Calculated properties

Formula  Case  Functional  Remark  Result
W atom dissolved interstitially in amorphous TiB2  relaxed from the largest voids, site-averaged  PBEsol on r2SCAN geometries  the same calculation in r2SCAN missed its lab check; a learned potential made the glass; the glass settled further at some sites; an estimate, as the glass settled further at some sites; single hops understate the barrier to diffusion  E_sol at the saddle point of the easiest hop, referenced to bulk W 2.02 eV
Ni atom dissolved interstitially in amorphous Ni50Ta50  relaxed from the largest voids, site-averaged  PBEsol on r2SCAN geometries  not checked against measurements; a learned potential made the glass; other atoms move most in some hops  E_sol at the saddle point of the easiest hop, referenced to bulk Ni 1.25 eV
an extra P atom in amorphous Cu50Ta50  relaxed from the largest voids, mean over sites  RPBE on r2SCAN geometries  not checked against measurements; a learned potential made the glass; some hops end in hardly any well; other atoms move most in some hops  E_sol at the saddle point of the easiest hop, referenced to bulk P -0.29 eV
an extra Si atom in amorphous Ta36Si14N50  relaxed from the largest voids, mean over sites  r²SCAN  this method missed its lab check; a learned potential made the glass; some hops don't start from their lowest state; the glass settled further at some sites; an estimate, as the glass settled further at some sites; single hops understate the barrier to diffusion  E_sol at the saddle point of the easiest hop, referenced to bulk Si 1.94 eV
an extra Ge atom in amorphous Ti42Si8N50  relaxed from the largest voids, mean over sites  PBEsol on r2SCAN geometries  the same calculation in r2SCAN missed its lab check; a learned potential made the glass; an estimate, as the glass settled further at some sites; the glass settled further at some sites; other atoms move most in some hops; single hops understate the barrier to diffusion  E_sol at the saddle point of the easiest hop, referenced to bulk Ge 2.07 eV
Nb atom dissolved interstitially in amorphous Pd80Si20  relaxed from the largest voids, site-averaged  PBEsol on r2SCAN geometries  not checked against measurements; a learned potential made the glass; other atoms move most in some hops  E_sol at the saddle point of the easiest hop, referenced to bulk Nb 0.96 eV
In atom dissolved interstitially in amorphous TaN  relaxed from the largest voids, site-averaged  RPBE on r2SCAN geometries  the same calculation in r2SCAN missed its lab check; a learned potential made the glass; an estimate, as the glass settled further at some sites; single hops understate the barrier to diffusion  E_sol at the saddle point of the easiest hop, referenced to bulk In 5.42 eV
Si atom dissolved interstitially in amorphous Ru50Ti50  relaxed from the largest voids, site-averaged  PBEsol on r2SCAN geometries  not checked against measurements; a learned potential made the glass; the glass settled further at some sites; some hops end in hardly any well  E_sol at the saddle point of the easiest hop, referenced to bulk Si -0.34 eV
Zr atom dissolved interstitially in amorphous TiB2  relaxed from the largest voids, site-averaged  PBEsol on r2SCAN geometries  the same calculation in r2SCAN missed its lab check; a learned potential made the glass; an estimate, as the glass settled further at some sites; single hops understate the barrier to diffusion  E_sol at the saddle point of the easiest hop, referenced to bulk Zr 2.46 eV
Sn atom dissolved interstitially in amorphous Ti37Al27C36  relaxed from the largest voids, site-averaged  PBEsol on r2SCAN geometries  the same calculation in r2SCAN missed its lab check; a learned potential made the glass; other atoms move most in some hops; an estimate, as the glass settled further at some sites; some hops don't start from their lowest state; single hops understate the barrier to diffusion  E_sol at the saddle point of the easiest hop, referenced to bulk Sn 2.46 eV
an extra Nb atom in amorphous Ni50Ta50  relaxed from the largest voids, mean over sites  RPBE on r2SCAN geometries  not checked against measurements; a learned potential made the glass; other atoms move most in some hops  E_sol at the saddle point of the easiest hop, referenced to bulk Nb 2.21 eV
an extra Zr atom in amorphous Ta50N32O18  relaxed from the largest voids, mean over sites  PBEsol on r2SCAN geometries  the same calculation in r2SCAN missed its lab check; a learned potential made the glass; an estimate, as the glass settled further at some sites; single hops understate the barrier to diffusion  E_sol at the saddle point of the easiest hop, referenced to bulk Zr -0.36 eV